DFT results

According to HSE12s, the (100) surface of Ti5In2Sb (I4/mmm) (6.2 Å film) has an electron work function of 4.2 eV.
At the DFT-PBEsol level, the (100) surface plane of intermetallic CoPtCu (I4mm, tetragonal) (6.7 Å thin film) shows an electron work function of 4.8 eV.
At the DFT-r2SCAN level, a (10-10) thin film of intermetallic Mg3Y3Zn2Al (approximately 13 Å thick, indexed in the ordered unit cell, with La on the outermost Y sites) (remark: doubtful: the cells may differ in a second way, such as a distortion that only some of them made, so their differences needn't come from the stated change) shows an electron work function of 2.6 eV.
According to r2SCAN+rVV10, the (10-10) surface plane of intermetallic YNi2In (P63/mmc, hexagonal) (7.5 Å thin film) has an electron work function of 3.6 eV.
At the DFT (LDA) level, the (100) surface plane of intermetallic MnPd4Cu4 (I4/mmm, tetragonal) (7.9 Å thin film) shows an electron work function of 4.9 eV.
According to DFT-PBEsol, the (010) surface plane of intermetallic V3W2Mo3 (Immm, orthorhombic) (6.5 Å thin film) has an electron work function of 4.8 eV.
At the HSEsol level, a (001) film of PtCu4 (about 7 Å thick, with Ag for the outermost Cu) shows an electron work function of 4.8 eV.
According to DFT-PBEsol, the (100) surface plane of intermetallic SrPtAuAl5 (Imm2, orthorhombic) (8.2 Å thin film) has an electron work function of 4.1 eV.
According to DFT-r2SCAN, the (001) surface plane of intermetallic Ti8Nb (I4/mmm, tetragonal) (8.0 Å thin film) has an electron work function of 4.0 eV.
At the r2SCAN+rVV10 level, a sheet of CuNb2Se6 shows an electron work function of 5.3 eV.
At the DFT-PBEsol level, a (11-20) thin film of intermetallic BaSr2Cu (thickness t ≈ 9 Å (ordered-cell indices)) shows an electron work function of 2.6 eV.
According to HSE03, the (100) surface of Pd3Ni (I4/mmm) (5.7 Å film) has an electron work function of 4.8 eV.
According to DFT-r2SCAN, the (101) surface plane of intermetallic WRh3Al2 (P4/mmm, tetragonal) (11.0 Å thin film) has an electron work function of 4.0 eV.
At the DFT-r2SCAN level, the (110) surface plane of La2Fe2P2N (C2/m, monoclinic) (6.9 Å thin film) shows an electron work function of 2.1 eV.
At the r2SCAN+SOC level, the (100) surface plane of IrB (iridium boride) (P4/nmm, tetragonal) (12.8 Å thin film) shows an electron work function of 5.1 eV.
At the DFT-PBEsol level, the (100) surface plane of In4SbTe3 (I4/mmm, tetragonal) (6.1 Å thin film) shows an electron work function of 4.5 eV.
According to v2-sregTM, a (100) thin film of Ta3V2C5 (tantalum vanadium carbide) (~9 Å thick ({211} of the parent cubic lattice), outermost Ta replaced by Nb) has an electron work function of 4.1 eV.
According to DFT (LDA), the (001) surface plane of Ti2As (titanium arsenide) (I4/mmm, tetragonal) (7.0 Å thin film) has an electron work function of 3.5 eV.
At the DFT-r2SCAN level, the (100) surface plane of intermetallic SrCuZn3 (Cmcm, orthorhombic) (9.0 Å thin film) shows an electron work function of 3.5 eV.
According to DFT-HSE06, a (101) thin film of intermetallic PtIn2 (thickness ≈ 11 Å, Al substituted for the outermost In) has an electron work function of 4.4 eV.
According to DFT (LDA), the (100) surface of Ti2Pd2In (P4/mbm) (11.0 Å film) has an electron work function of 3.8 eV.
According to r2SCAN+rVV10, the (101) surface plane of intermetallic Ti3Ru2 (P4/mmm, tetragonal) (6.0 Å thin film) has an electron work function of 3.9 eV.
According to MS-PBEl, the (110) surface plane of intermetallic NbWMo2 (F-43m, cubic) (9.0 Å thin film) has an electron work function of 4.5 eV.
At the DFT (LDA) level, the (110) surface plane of intermetallic NbMnCoGa (F-43m, cubic) (8.3 Å thin film) shows an electron work function of 4.5 eV.